Calculated properties

HfMoZrCN2 in #63 by r²SCAN+SOC (remark: doubtful: the cell and its end members may not have kept one structure) => energy of mixing ΔE_mix (reference states: Hf2ZrCN2 and Mo2ZrCN2, both in space group I4/mmm) -8.765 meV per atom